Computed values

Crystal  Space group  Case  Method  Remark  Result
Ag1 Hg2 In1 Te4  No. 82  -  HSEsol  -  formation enthalpy -0.32 eV atom⁻¹
GaMoO3  C2/m  -  r2SCAN+U+rVV10  -  net magnetization 0.00 μ_B/atom
TlCa2SbTe4  Cmmm  -  r²SCAN  -  formation enthalpy -1.08 eV atom⁻¹
Ge1 K1 Mn1 O4  No. 62  -  r2SCAN+U+rVV10  -  formation enthalpy -1.91 eV atom⁻¹
Gd2 Pt2 Zr1  No. 148  -  r²SCAN  the magnetic order is undecided  net magnetization 0.00 μ_B/atom
iron oxybromide (FeOBr)  No. 29  -  r2SCAN+rVV10  -  largest site-resolved magnetic moment 3.53 μ_B; saturation magnetization 0.00 T; energy of the lowest non-ferromagnetic order relative to the ferromagnetic state -294 meV per magnetic atom
CsMnTe2  I-4m2  compare: mixture  RPBE against the same mixture  -  RPBE energy relative to the mixture of competing phases 150 meV atom⁻¹
Ga1 Ge1 La1  No. 109  -  r²SCAN  -  mass density 6.65 g cm⁻³; decomposition energy (negative if stable) 10 meV atom⁻¹; cohesive energy of the solid 4.40 eV atom⁻¹; DOS at E_F 0.31 per eV per atom